Calculated properties

CoNi12Ag3 (P4/mmm) by r2SCAN meta-GGA -> average DOS within approximately ±0.4 eV of the Fermi level 1.091 states/eV per atom, spin polarisation in the vicinity of the Fermi level -72.40 %, maximum site-projected spin moment 2.086 μ_B
Ba2AgLiTe2F2 (P-4m2) by HLE16 -> reciprocal of the direction-averaged inverse hole effective mass 0.849 m₀